Within r2SCAN meta-GGA, In at the Σ13 (510) symmetric tilt grain boundary about [001] in fcc Cu (one solute atom per 0.98 nm²) (remark: this method missed its lab check) is found to have an E$_{seg}$ at the most favorable segregation site, relative to a substitutional site in bulk Cu (negative if bound) of -1.20 eV.

Within GGA-PBEsol, Sn-segregated Cu(111)/W(110) coincidence interface (one solute atom per 1.11 nm², matched at 10:8 surface cells, rotated by 5.3°, W strained by -0.3% and -2.3%) (remark: not checked against measurements; an idealized interface, with no sites tried inside the W) is found to have an E$_{seg}$ at the most favorable segregation site, relative to a substitutional site in bulk Cu (negative if bound) of -0.18 eV.